crystal & case & method & remark & result \\
\hline
anatase TiO2 with 1 B for Ti and 1 F for O in 16 formula units & lowest arrangement found, stress-free, space group P1 & r2SCAN+rVV10 & not checked against measurements & mean bond length of Ti 1.940 Å; effective coordination number of Ti 5.8; mean bond length of B 1.379 Å; effective coordination number of B 3 \\
anatase TiO2 with 1 In for Ti and 1 P for Ti in 16 formula units & lowest arrangement found, stress-free, space group Pm & r2SCAN+rVV10 & not checked against measurements & mean bond length of Ti 1.938 Å; shortest bond of Ti 1.777 Å; effective coordination number of Ti 5.7; largest displacement of Ti from its ideal site 0.16 Å; mean bond length of In 2.098 Å; shortest bond of In 2.025 Å \\